MnCoIrSn in F-43m by r2SCAN -> Mn 3d partial density of states at the Fermi level per eV per Mn atom 0.24, Co 3d partial density of states at the Fermi level per eV per Co atom 0.23, Ir 5d partial density of states at the Fermi level per eV per Ir atom 0.34, Sn 5s partial density of states at the Fermi level per eV per Sn atom 0.022, Sn 5p partial density of states at the Fermi level per eV per Sn atom 0.17
La2Ir5Ga4 in Fmmm by r2SCAN -> 4s-projected electron count per Ga site in the occupied bands 1.1, centre of gravity of the occupied Ga 4s states with respect to the Fermi energy -7.17 eV, 4p-projected electron count per Ga site in the occupied bands 2.1, centre of gravity of the occupied Ga 4p states with respect to the Fermi energy -3.47 eV
Cs3NaIn2Br6 in C2/m by r²SCAN+rVV10 -> avg. Bader charge (Cs) 0.83 e, avg. Bader charge (Na) 0.89 e, avg. Bader charge (In) 0.71 e, avg. Bader charge (Br) -0.80 e
BaCrSe2F in P2_1/m by r2SCAN -> hydrostatic pressure coefficient of the energy gap -1.7 meV/GPa, calculated dE_g/d ln V 0.09 eV, calculated slope of the minimum direct gap vs. ln(V/V0) 0.40 eV, relative change in magnetic moment per unit volumetric strain, (dM/M)/(dV/V) 0.32, modulus of hydrostatic compression 53.5 GPa
Cu2C4N2H4SI2 in P-1 by r²SCAN+rVV10 -> 1s-projected electron count per H site in the occupied bands 0.6, VBM-referenced center of mass of the occupied H 1s partial DOS -7.83 eV, 3p-projected electron count per S site in the occupied bands 4.4, VBM-referenced center of mass of the occupied S 3p partial DOS -3.71 eV, 5p-projected electron count per I site in the occupied bands 5.5, VBM-referenced center of mass of the occupied I 5p partial DOS -2.47 eV
Ba5Ga2Ge in I4/mcm by r2SCAN -> NN Ga–Ga separation 2.46 Å, distance between the nearest barium and gallium atoms 3.55 Å, distance between the nearest barium and germanium atoms 3.60 Å
PtCuAgAu in P4mm by r2SCAN -> Pt 5d partial density of states at the Fermi level per eV per Pt atom 0.41, Cu 3d partial density of states at the Fermi level per eV per Cu atom 0.17, Ag 4d partial density of states at the Fermi level per eV per Ag atom 0.063, Au 5d partial density of states at the Fermi level per eV per Au atom 0.051
KZrS2F in P2_1/m by r²SCAN+SOC -> spin-splitting energy ΔE (VB) 0.00 meV, valence-band spin-splitting constant 0.00 eV Å, CB spin splitting 0.00 meV, conduction-band spin-splitting coefficient α 0.00 eV Å
CaIr2Al9 in I41/amd by r2SCAN -> elastic stiffness constant C11 207 GPa, elastic stiffness constant C12 74.4 GPa, elastic stiffness constant C13 72.8 GPa, elastic stiffness constant C33 211 GPa, elastic stiffness constant C44 44.6 GPa, elastic stiffness constant C66 49.2 GPa
SrCoSi2 in Cmcm by r2SCAN -> 3d-projected electron count per Co site in the occupied bands 8.1, centre of gravity of the occupied Co 3d states with respect to the Fermi energy -1.90 eV, 3p-projected electron count per Si site in the occupied bands 3.1, centre of gravity of the occupied Si 3p states with respect to the Fermi energy -3.59 eV
KHg2SeBr8 in P-1 by r²SCAN+rVV10 -> total magnetic moment per atom 0.00 μB/atom
TlSc2F7 in Cmmm by r2SCAN -> V/N 14.3 Å^3/atom